| crystal | case | theory | remark | total electron-impact ionization cross section at 50 eV [Å²] | total electron-impact ionization cross section at 70 eV [Å²] | total electron-impact ionization cross section at 100 eV [Å²] | total electron-impact ionization cross section at 200 eV [Å²] | total electron-impact ionization cross section at 500 eV [Å²] | total electron-impact ionization cross section at 1000 eV [Å²] |
|---|---|---|---|---|---|---|---|---|---|
| gaseous Hf(OiPr)2 | name: diisopropoxohafnium | binary-encounter-Bethe (BEB) theory on G0W0 levels//ωB97X-D3(BJ) | not checked against measurements | 25.6 | 26.8 | 26.0 | 20.5 | 12.1 | 7.31 |
| gaseous Ru(chd)(CO)2 | name: dicarbonyl(1,3-cyclohexadiene)ruthenium | binary-encounter-Bethe (BEB) theory on G0W0 levels//ωB97X-D3(BJ) | not checked against measurements | 26.6 | 28.2 | 27.7 | 22.3 | 13.3 | 8.12 |